{"compound": "m-zirconia", "system": "Ca atom occupying a Zr lattice site adjacent to a F atom occupying an O lattice site (Ca_Zr–F_O), charge 0, spin 1/2, on the O site with 3 Zr at a mean 2.09 Å, about C1 symmetry, nucleus: Zr with 7 O at 2.05 to 2.30 Å, 4.03 Å from the atom with the most spin", "method": "HSE06", "remark": "this charge is never the stable one; the isotropic part is numerically unsure by about 3 MHz; the isotropic part lacks core polarization", "zirconium-91 principal hyperfine coupling (smallest in magnitude) [MHz]": -5.43, "⁹¹Zr principal hyperfine coupling constant of intermediate magnitude [MHz]": -5.53, "largest-magnitude principal value of the ⁹¹Zr hyperfine tensor [MHz]": -17.0}